HSE06 on r2SCAN geometries gives a Ga atom (bonded to 4 O; 3.12 Å from the defect) at an O vacancy holding one H (charge -1; as H on metal; the missing O was bonded to 2 In and 1 Ga; nearest metals In at 1.6 Å, Ga at 1.8 Å, In at 2.5 Å, Ga at 3.1 Å and Ga at 3.3 Å) in amorphous In-Ga mixed oxide with a molar In-to-Ga ratio of 1:2 (remark: such values missed their lab check; a learned potential made the glass; metals trap two of the electrons, and in HSE06 such forms are almost never as stable as charge +1) a ⁷¹Ga quadrupole coupling constant (C_Q) of 23.3 MHz.

DFT-r2SCAN gives a Ga atom (bonded to 4 O at 1.81 to 1.91 Å) (the lower in coupling of 2 such) in amorphous Ga-Zn oxide (Ga:Zn = 2:1) (defect-free, quenched sample 7) (remark: such values missed their lab check; a learned potential made the glass) a ⁷¹Ga quadrupole coupling constant (C_Q) of -21.6 MHz and an asymmetry parameter η of the electric field gradient tensor of 0.79.

DFT-r2SCAN predicts that a Ga atom (bonded to 4 O; 3.92 Å from the defect) at an O vacancy holding two H (charge 0; as two H on metals; the missing O was bonded to 3 Ga; nearest metals Ga at 1.7 Å, Ga at 1.9 Å, Ga at 2.0 Å, Ga at 3.2 Å and Zn at 3.2 Å) in amorphous Ga-Zn mixed oxide with a molar Ga-to-Zn ratio of 5:1 (remark: such values missed their lab check; a learned potential made the glass; includes a lasting rearrangement of the glass) has a ⁷¹Ga quadrupole coupling constant (C_Q) of -7.2 MHz and an asymmetry parameter η of the electric field gradient tensor of 0.85.

HSE06 on r2SCAN geometries gives a Ga atom (neighbours O at 1.81, 1.82, 1.89 and 1.95 Å; nearest metal In at 3.16 Å; 2.56 Å from the defect) at interstitial H (charge +1; as a hydroxyl; nearest metals Ga at 2.4 Å, Ga at 2.5 Å, Ga at 2.6 Å, In at 2.8 Å and Ga at 2.8 Å) in amorphous In-Ga mixed oxide with a molar In-to-Ga ratio of 1:5 (remark: such values missed their lab check; a learned potential made the glass) a ⁷¹Ga quadrupole coupling constant (C_Q) of -27.8 MHz and an asymmetry parameter η of the electric field gradient tensor of 0.75.

HSE06 on r2SCAN geometries gives a Ga atom (bonded to 4 O at 1.82 to 1.87 Å) in In-Ga-Zn oxide (amorphous, 1:2:1 metal atomic ratio) (defect-free, quenched sample 5) (remark: such values missed their lab check; a learned potential made the glass) a ⁷¹Ga quadrupole coupling constant (C_Q) of 17.5 MHz.

LAK on r2SCAN geometries predicts that a Ga atom (bonded to 4 O; 3.59 Å from the defect) at an O vacancy holding one H (charge -1; as H on metal; the missing O was bonded to 3 In and 1 Ga; nearest metals Ga at 2.0 Å, In at 2.3 Å, In at 2.3 Å, In at 2.4 Å and Ga at 2.8 Å) in In-Ga-Zn oxide (amorphous, 2:3:1 metal atomic ratio) (remark: such values missed their lab check; a learned potential made the glass; it may ionize in a larger cell; metals trap two of the electrons, and in HSE06 such forms are almost never as stable as charge +1; includes a lasting rearrangement of the glass) has a ⁷¹Ga quadrupole coupling constant (C_Q) of -7.7 MHz.

LAK on r2SCAN geometries predicts that a Ga atom (bonded to 5 O; 3.15 Å from the defect) at an O vacancy holding one H (charge -1; as H on metal; the missing O was bonded to 3 Ga; nearest metals Ga at 1.9 Å, Ga at 2.0 Å, Ga at 2.2 Å, Ga at 3.0 Å and Ga at 3.2 Å) in Ga2O3 with an amorphous structure (remark: such values missed their lab check; a learned potential made the glass; metals trap two of the electrons) has a ⁷¹Ga quadrupole coupling constant (C_Q) of 15.6 MHz.

DFT-r2SCAN predicts that a Ga atom (bonded to 5 O; 3.22 Å from the defect) at an O vacancy holding one H (charge -1; as H on metal; the missing O was bonded to 1 In, 1 Ga and 2 Zn; nearest metals Ga at 1.8 Å, Zn at 2.1 Å, In at 2.4 Å, Zn at 2.7 Å and Ga at 3.2 Å) in In-Ga-Zn oxide (amorphous, 3:2:1 metal atomic ratio) (remark: such values missed their lab check; a learned potential made the glass; it may ionize in a larger cell; metals trap two of the electrons, and in HSE06 such forms are almost never as stable as charge +1; the sign means little, as η is near 1) has a ⁷¹Ga quadrupole coupling constant (C_Q) of -7.6 MHz and an asymmetry parameter η of the electric field gradient tensor of 0.95.

DFT-r2SCAN gives a Ga atom (bonded to 4 O; 3.25 Å from the defect) (the 3rd highest in coupling of 3 such) at interstitial H (charge -1; as a hydroxyl; nearest metals Ga at 2.4 Å, Zn at 2.4 Å, In at 2.7 Å, Ga at 3.0 Å and Ga at 3.0 Å) in In-Ga-Zn oxide (amorphous, 1:3:2 metal atomic ratio) (remark: such values missed their lab check; a learned potential made the glass; metals trap two of the electrons, and in HSE06 such forms are almost never as stable as charge +1; the sign means little, as η is near 1) a ⁷¹Ga quadrupole coupling constant (C_Q) of -18.6 MHz and an asymmetry parameter η of the electric field gradient tensor of 0.95.

DFT-r2SCAN gives a Ga atom (bonded to 5 O at 1.88 to 2.02 Å) in In-Ga-Zn oxide (amorphous, 1:4:1 metal atomic ratio) (defect-free, quenched sample 7) (remark: such values missed their lab check; a learned potential made the glass; the sign means little, as η is near 1) a ⁷¹Ga quadrupole coupling constant (C_Q) of 7.9 MHz and an asymmetry parameter η of the electric field gradient tensor of 0.91.

DFT-r2SCAN predicts that a Ga atom (with a share of the trapped electrons; neighbours O at 1.84, 1.86 and 1.94 Å; nearest metal In at 2.76 Å; 1.69 Å from the defect) at an O vacancy (charge 0; the missing O was bonded to 2 In, 1 Ga and 1 Zn; nearest metals In at 1.4 Å, Ga at 1.7 Å, In at 2.5 Å, Zn at 2.6 Å and In at 3.5 Å) in amorphous In-Ga-Zn oxide (In:Ga:Zn = 10:1:1) (remark: such values missed their lab check; a learned potential made the glass) has a ⁷¹Ga quadrupole coupling constant (C_Q) of 18.7 MHz and an asymmetry parameter η of the electric field gradient tensor of 0.15.

DFT-r2SCAN gives a Ga atom (bonded to 4 O; 3.68 Å from the defect) at an O vacancy holding one H (charge -1; as H on metal; the missing O was bonded to 2 Ga and 1 Zn; nearest metals Ga at 1.2 Å, Ga at 1.7 Å, Zn at 2.7 Å, Ga at 3.5 Å and Zn at 3.6 Å) in amorphous Ga-Zn mixed oxide with a molar Ga-to-Zn ratio of 1:1 (remark: such values missed their lab check; a learned potential made the glass; metals trap two of the electrons) a ⁷¹Ga quadrupole coupling constant (C_Q) of 10.9 MHz and an asymmetry parameter η of the electric field gradient tensor of 0.63.